Simulation summary

1. half-Heusler LuPtBi: revPBE V/N 25.3 Å3/atom